First-principles data

When AuC2N3 in Cmcm (+2.4% biaxial strain in the (001) plane) is calculated with HSE06+D3 (remark: without LO-TO splitting), the highest Γ-point phonon frequency is 2519 cm^-1. We ran PET-MAD-S 1.6 (machine-learned potential) on the hafnium platinum silicide HfPtSi in F-43m, no. 216 (remark: without LO-TO splitting) and found that its highest Γ-point phonon frequency is 280 cm^-1. When AlAsGaSb in Pmm2, no. 25 ((001) plane strained biaxially by -1%) is calculated with PET-OMAD-S (machine-learned potential), the elastic strain energy is 1.358 meV atom⁻¹ and the mean in-plane stress σ∥ (positive = tensile) is -0.840 GPa. When the Ti-Ir-Pd-Al compound Ti3Ir2PdAl3 in P-62m, no. 189 is calculated with SevenNet-l3i5 (machine-learned potential), the elastic constant C44 is 41.94 GPa, the Poisson's ratio (Voigt–Reuss–Hill average) is 0.383, the polycrystalline P-wave velocity is 5.029 km s⁻¹, the shear sound speed (polycrystalline) is 2.192 km s⁻¹ and the θD from elastic constants is 296.8 K. When GaNa3O8P2 in C2/m, no. 12 is calculated with HSE06+BSE, the ground-state direct-exciton binding energy is 0.938 eV and the BSE refractive index at 589 nm is 1.698. We ran HSE06 on CdS3Te2Zn4 in R3m, no. 160 (pressure: 4 GPa) (remark: without LO-TO splitting) and found that its highest Γ-point phonon frequency is 354 cm^-1. When the Ir-Co-Al compound Ir2CoAl3 in P4/mmm, no. 123 is calculated with MS0, the net spin moment is 0.08 μB per atom. We ran PBEsol on TiCoIrSn in I-4m2 and found that its lowest Γ-point phonon frequency excluding acoustic modes (imaginary reported as negative) is 126.5 cm^-1. We ran HSE06 on yttrium(III) selenide in C2/c, no. 15 (at the lattice parameters of Sc2Se3) and found that its calculated energy band gap is 1.25 eV. When the barium yttrium copper sulfide BaYCuS3 in Cmcm, no. 63 (+3.38% shear deformation between [001] and [010]) is calculated with PBEsol (remark: doubtful), the direction-averaged optical dielectric constant is 7.004 and the zero-frequency electronic refractive index (directional average) is 2.647. When the Nb-Ni compound NbNi4 in I4/m, no. 87 is calculated with HSE06, the mean atomic volume is 11.7 Å^3/atom. When Ge2SnTe2Ti in P4mm, no. 99 ([001] axis strained uniaxially by +1.2%) is calculated with LDA, the mean atomic volume is 21.7 Å^3/atom.